[r2SCAN+rVV10] H-terminated Si(100)-(2×1) (one H per dimer atom), surface Si atom (bonded to 3 Si, and to Hf of the adsorbate; 0.2 Å above the adsorbate-free surface's top heavy atom) beside the adsorbed product of the step Si-H* + Hf(MeCp)2Me(OMe) → Si-Hf(MeCp)2(OMe)* + CH4, θ = 0.85 nm⁻² (remark: the product may have lower forms): length of the shortest silicon–silicon bond = 2.40 angstrom, largest bonded Si–Si distance = 2.41 angstrom, bond length between surface Si and adsorbate Hf = 2.79 angstrom